Rb₂RhC₂O₆ (C2/m) by r2SCAN -> hole mass (along b) 2.7 m_e
TlCs₃O₃ (C2/m) by r2SCAN+rVV10 -> hole mass (at 3° from a) 3.8 m_e, hole mass (at 3° from the normal to the ab plane) 6.4 m_e, hole mass (along b) 8.2 m_e
Ga₂SiO₄F₂ (Pnma) by r2SCAN -> hole mass (along c) 2.0 m_e, hole mass (along a) 2.8 m_e, hole mass (along b) 7.3 m_e
HgCeRbSe₃ (Cmcm) by r2SCAN+rVV10 -> hole mass (along a) 38 m_e
C10H6Te2 (P-1) by r2SCAN+rVV10 -> hole mass (at 16° from the normal to the ac plane) 1.7 m_e, hole mass (at 15° from c) 3.2 m_e, hole mass (at 10° from the normal to the bc plane) 4.7 m_e
NaCuSO₄F (C2/c) by r2SCAN -> hole mass (at 7° from [101]) 8.7 m_e, hole mass (along b) 20 m_e, hole mass (at 6° from [10−1]) 38 m_e
MgSr₃Br₈ (C222) by r2SCAN+rVV10 -> hole mass (along a) 2.0 m_e, hole mass (along c) 2.5 m_e, hole mass (along b) 46 m_e
(H3O)ClO4 (P21/c) by r2SCAN+rVV10 -> hole mass (at 10° from a) 7.8 m_e, hole mass (at 10° from the normal to the ab plane) 12 m_e, hole mass (along b) 50 m_e